When GeSi₂O₆ [No. 21] (ε_[100] = +2%, uniaxial) is calculated with HSE06+D3(BJ), the theoretical minimum direct band gap is 6.253 eV.
We ran PBE0@PBE on lithium metathioborate [No. 160] (at p = 4 GPa) and found that its theoretical minimum direct band gap is 3.065 eV.